First-principles data

an O vacancy with added H near the interface of HfO2 on GaN(0001), 0.8 Å into the amorphous HfO2 from interface 1, the Ga face, (0001), of GaN against HfO2 by HSE06 (remark: one site in one model; this method missed its lab check) -> Fermi-contact term A$_{iso}$ for Hf-177, atom of highest spin density, q = 0 38.7 MHz
rutile (TiO$_{2}$), Ti-site W, net spin 0 μB at charge +2 and 1 μB at charge +1 by HSE06 (remark: depends on the cell's size; such values missed their lab check) -> Franck–Condon shift d$_{FC}$ in charge state +2, from the geometry of charge state +1 1.05 eV, Huang–Rhys S of the final charge state +2 after a vertical transition at the geometry of charge state +1 32, ħΩ (charge +2, +2/+1 configuration coordinate) 27 meV, ħΩ (charge +1, +2/+1 configuration coordinate) 25 meV
aluminum and chlorine co-doped monoclinic Hf$_{0.5}$Zr$_{0.5}$O$_{2}$ (P21/c) with cation-site and anion-site dopant fractions of 6.25% and 3.12% respectively, stress-free, one quasi-random Hf15Zr15Al2O62Cl2 cell by PBEsol (remark: not checked against measurements) -> shortest edge length of the pseudo-cubic unit cell 5.124 Å, b$_{pc}$ (a$_{pc}$ ≤ b$_{pc}$ ≤ c$_{pc}$) 5.177 Å, long-axis lattice parameter of the pseudocubic cell 5.325 Å
wurtzite AlN in P63mc, Ti on Al's site next to Y on Al's site, charge 0, spin 1/2, about Cs symmetry, nucleus: Al with 4 N at 1.87 to 1.91 Å, 2.95 Å from the atom with the most spin, mean of 2 alike by HSE06 (remark: the isotropic part lacks core polarization) -> smallest-magnitude principal component of A(²⁷Al) 2.04 MHz, intermediate-magnitude principal value of the ²⁷Al hyperfine tensor 2.38 MHz, principal ²⁷Al hyperfine coupling of largest magnitude 3.99 MHz